Q: What does r2SCAN+rVV10 give for orthorhombic Rb₂Nb₄₀Sb₁₁Te₄I₂ in Imm2?
A: The enthalpy of formation is -0.41 eV atom⁻¹.